DFT results

We ran DFT-r2SCAN on Hf7SnV8W4O48 (P1) and found that its formation energy is -2.83 eV/atom. We ran HSE06+D3 on orthorhombic Ga3AsP2 (Cmc2_1, orthorhombic) and found that its calculated least direct gap is 2.00 eV, its calculated band gap with spin-orbit coupling is 1.94 eV, its density is 4.68 g/cm³ and its energy above competing phases is 15 meV/atom. We ran r2SCAN+rVV10 on a (010) slab of orthorhombic Cu2GaAlTe4 (Pmn2_1, orthorhombic) and found that its surface energy is 0.32 J/m2. We ran DFT-HSE06 on X1-La2SiO5 and found that its calculated band gap is 6.21 eV. When it is measured, the optical gap is 4.94 eV (undoped, indirect-allowed Tauc plot, diffuse reflectance). When cubic Co2AlSi3 (Pn-3m, cubic) is calculated with DFT-r2SCAN, the volume is 13.0 Å³/atom. We ran DFT-r2SCAN on tetragonal MnFeAl2 (I4/mmm, tetragonal) and found that its formation energy is -0.29 eV/atom. We ran r2SCAN+rVV10 on rhombohedral BaSn2P2 (R-3m, rhombohedral) and found that its bulk modulus is 48 GPa. When triclinic Na14Cd3Sb4O20 (P1, triclinic) is calculated with DFT-HSE06, the calculated band gap is 3.52 eV.